Simulation summary

Ca1 N2 (I4/mmm), neutral point defect V(N), supercell of 24 atoms | r2SCAN meta-GGA | DOS within ~0.4 eV of E_F: 0.458 states/eV per atom
Al1 Pt6 Zn1 (P4/mmm), point defect Ge(Al), 1 out of 4 | GGA-PBEsol | DOS within ~0.4 eV of E_F: 0.664 states/eV per atom
Ba3P (P-31m), Sr substituting for Ba, 1 in 18 | r2SCAN meta-GGA | DOS within ~0.4 eV of E_F: 1.061 states/eV per atom
CaInAl2As (P3m1), Zn substituting for Al (4-fold site), 1 in 12 | DFT-LDA | DOS within ~0.4 eV of E_F: 0.366 states/eV per atom